The complex formed by a substitutional sulfur dopant and a substitutional silicon dopant in diamond (carbon) (charge -1, spin 1/2, about Cs symmetry, nucleus: C with 3 C at 1.50 Å and 1 S at 1.97 Å, with the most spin) was studied in r²SCAN on HSE06 geometries (remark: in a test radical the isotropic part was over 25% off the all-electron value), where its ¹³C Fermi contact term a equals 219 MHz and its b(¹³C) (where A∥ = a + 2b) equals 40.6 MHz. Cd on Si's site in 4H-SiC (P63mc) (4H polytype, charge -1, spin 1/2, on the hexagonal site of Si, about C1 symmetry, nucleus: C with 4 Si at 1.87 to 1.89 Å, 2.87 Å from the atom with the most spin, mean of 2 alike) was studied in HSE06, where its ¹³C Fermi contact term a equals 9.91 MHz, its b(¹³C) (where A∥ = a + 2b) equals 3.72 MHz, its spin density integrated over the atom's Voronoi cell equals 0.033 electrons, its s-projected spin magnetization within the atom's PAW sphere equals 0.002 electrons and its p-projected spin magnetization within the atom's PAW sphere equals 0.019 electrons. The complex formed by a carbon substitutional on boron and an oxygen substitutional on nitrogen in zincblende boron nitride (charge -1, spin 1/2, about Cs symmetry, nucleus: C with 2 N at 1.43 Å and 1 B at 1.58 Å, part of the defect and with the most spin) was studied in DD-PBE0 on HSE06 geometries, where its ¹³C Fermi contact term a equals 313 MHz, its b(¹³C) (where A∥ = a + 2b) equals 77.6 MHz and its spin density integrated over the atom's Voronoi cell equals 0.664 electrons. Within HSE06, the complex formed by a carbon substitutional on oxygen and a titanium substitutional on indium in bixbyite indium oxide (charge +2, spin 1/2, on the In site with 6 O at a mean 2.19 Å, about C1 symmetry, nucleus: C with 1 O at 1.37 Å, 1 Ti at 1.99 Å and 2 In at 2.40 to 2.46 Å, part of the defect and with the most spin) is found to have a ¹³C Fermi contact term a of 41.0 MHz, a b(¹³C) (where A∥ = a + 2b) of 48.3 MHz, a spin density integrated over the atom's Voronoi cell of 0.572 electrons, a s-projected spin magnetization within the atom's PAW sphere of 0.015 electrons and a p-projected spin magnetization within the atom's PAW sphere of 0.267 electrons. The complex formed by a carbon substitutional on oxygen and an yttrium substitutional on hafnium in m-hafnium oxide (charge 0, spin 1/2, on the O site with 3 Hf at a mean 2.08 Å, about C1 symmetry, nucleus: C with 1 O at 1.47 Å, 2 Hf at 2.14 to 2.23 Å and 1 Y at 2.83 Å, part of the defect and with the most spin) was studied in PBEsol on HSE06 geometries, where its ¹³C Fermi contact term a equals 59.5 MHz, its b(¹³C) (where A∥ = a + 2b) equals 58.5 MHz and its spin density integrated over the atom's Voronoi cell equals 0.660 electrons. Within r²SCAN on HSE06 geometries, the complex formed by a carbon substitutional on oxygen and a zirconium substitutional on silicon in alpha-quartz silica (P3$_2$21) (charge +1, spin 1/2, about C1 symmetry, nucleus: C with 1 O at 1.35 Å, 1 Si at 1.82 Å and 1 Zr at 2.13 Å, part of the defect and with the most spin) (remark: a lower, rearranged state exists; in a test radical the isotropic part was over 25% off the all-electron value) is found to have a ¹³C Fermi contact term a of 118 MHz and a b(¹³C) (where A∥ = a + 2b) of 56.6 MHz. Within HSE06, the complex formed by a carbon substitutional on nitrogen and a carbon substitutional on nitrogen in sinoite (disilicon dinitride oxide) (charge -1, spin 1/2, about C1 symmetry, nucleus: C with 3 Si at 1.75 to 1.76 Å, part of the defect, 2.82 Å from the atom with the most spin) is found to have a ¹³C Fermi contact term a of 53.3 MHz, a b(¹³C) (where A∥ = a + 2b) of 17.1 MHz, a spin density integrated over the atom's Voronoi cell of 0.189 electrons, a s-projected spin magnetization within the atom's PAW sphere of 0.011 electrons and a p-projected spin magnetization within the atom's PAW sphere of 0.098 electrons.